First-principles data

According to PBEsol, SrLaCo2O5 [P4/mmm, #123] has a DOS within ~0.4 eV of EF of 0.750 states/eV per atom, a DOS spin polarization near EF of -55.67 % and a largest atomic spin magnetic moment of 1.395 Bohr magnetons. According to HSE06, a (110)-oriented surface of Ba2Pt3 [Cmce, #64] (film thickness 4.9 Å) has a calculated energy band gap of 0.62 eV. According to PBEsol, Rb2Au6SnSi [R3m, #160] (remark: doubtful: the cell and its end members may not have kept one structure) has an E_mix (ref. RbAu3Si and RbAu3Sn, both R3m) of -6.488 meV/atom. At the PBEsol level, Pd7Au6Sn3 [P4/mmm] shows a DOS within ~0.4 eV of EF of 0.358 states/eV per atom.